r2SCAN+SOC run on Sc4Rh2NiGa [R-3m] finished: density of states within about 0.4 eV of the Fermi level = 0.551 states/eV per atom
PBEsol run on HfTa3Nb2N6 [P3m1], neutral Nb vacancy (site 2 of 2), 48-atom cell finished: density of states within about 0.4 eV of the Fermi level = 0.275 states/eV per atom
WC run on Ti₃CrC₃N [Cm], V_N[0] defect, 32-atom cell finished: density of states within about 0.4 eV of the Fermi level = 0.331 states/eV per atom, spin polarisation near the Fermi level = 6.40 %, net spin moment of the cell = 1.71 μB, largest spin moment on one atom = 1.456 μB
r²SCAN run on Ag₄TiSc [P4/mmm], Pt_Ag defect (next to 5 Ag, 4 Sc and 1 Ti), 1 in 16 finished: density of states within about 0.4 eV of the Fermi level = 0.427 states/eV per atom, spin polarisation near the Fermi level = 11.32 %, net spin moment of the cell = 3.511 μB, largest spin moment on one atom = 0.813 μB
PBEsol run on Ir₅Y [P6/mmm] finished: density of states within about 0.4 eV of the Fermi level = 1.252 states/eV per atom
r²SCAN run on MoCuAl2 [P4/mmm], In substituting for Al, 12.5% In finished: density of states within about 0.4 eV of the Fermi level = 0.387 states/eV per atom, spin polarisation near the Fermi level = 23.21 %, net spin moment of the cell = 2.348 μB, largest spin moment on one atom = 0.526 μB
SOGGA11 run on PdIr₂Ti₃ [P4/mmm], Ti_Pd[0] defect, 24-atom cell finished: density of states within about 0.4 eV of the Fermi level = 1.137 states/eV per atom
PBEsol run on iron tetranitride (FeN₄) [P-1] finished: density of states within about 0.4 eV of the Fermi level = 0.336 states/eV per atom, spin polarisation near the Fermi level = -16.70 %, largest spin moment on one atom = 0.122 μB
r2SCAN+SOC run on CaSrBa₂ [P4mm], Baᵢ[0] defect, 32-atom cell finished: density of states within about 0.4 eV of the Fermi level = 1.325 states/eV per atom
LDA run on PtAgBi2 [P-3m1] finished: density of states within about 0.4 eV of the Fermi level = 0.389 states/eV per atom
r²SCAN run on Zn₂Cu₉Ge [P4/mmm] finished: density of states within about 0.4 eV of the Fermi level = 0.278 states/eV per atom
r²SCAN run on AlNiIrZr [F-43m], Cd_Al defect, 1 in 8 finished: density of states within about 0.4 eV of the Fermi level = 0.620 states/eV per atom